Calculated properties

| compound | symmetry | functional | shortest center-to-vertex distance in the S coordination polyhedron [angstrom] | d_max from S to its first coordination shell [angstrom] |
|---|---|---|---|---|
| CuAg2C3N3S3 | Cm | r2SCAN | 1.657 | 1.659 |
| PbS | P21/m, No. 11 | r2SCAN | 2.699 | 3.333 |